Calculated properties

In5AlN2Sb4 (Pm), neutral Sb vacancy (site 1 of 4), 24-atom cell
functional: r2SCAN meta-GGA
mean outward shift of the defect site's first shell of neighbours: -0.247 Å
largest shift of a host atom: 0.698 Å

orthorhombic TaWGeSi₃ (Amm2)
functional: SevenNet-l3i5 (machine-learned potential)
lowest optical phonon at the zone centre (negative if imaginary): 78.23 cm⁻¹

trigonal Se (P3₁21), substitutional I atom, 1/27 substitution
functional: PBE+D3(BJ)
remark: doubtful: it relaxed to a cell whose proportions differ from the given one's by over 8%
calculated widest gap near the Fermi level: 0.220 eV
calculated gap between filled and empty levels: 0.000 eV
experimental value: undoped Se (P3121): band gap = 1.74 eV

trigonal AuCoAs₂ (gold cobalt arsenide) (P3̄m1), (112̄0) surface plane, slab thickness = 7.7 Å
functional: r2SCAN meta-GGA
calculated band gap: 0.0 eV

Ti5Ge3 (P63/mcm), neutral Ge-on-Ti antisite (8-fold site), 32-atom cell
functional: DFT (PBEsol)
mean outward shift of the defect site's first shell of neighbours: 0.032 Å
largest shift of a host atom: 0.097 Å

ZrMoS4 (Pmma), neutral S vacancy (next to 1 Mo and 2 Zr), 24-atom cell
functional: PBE+D3(BJ)
mean outward shift of the defect site's first shell of neighbours: 0.120 Å
largest shift of a host atom: 0.324 Å

rhombohedral HgZnTe₂ (mercury zinc telluride) (R3m)
functional: r2SCAN meta-GGA
calculated band gap: 0.4 eV

orthorhombic GeSi₃O₈ (Immm)
functional: DFT (PBEsol)
volume: 8 Å³ per atom